Computed values

GeSi₂C₂Sn (P3m1, trigonal) / r2SCAN (remark: doubtful: it includes the strain energy of another functional's geometry) / E_form 0.37 eV/atom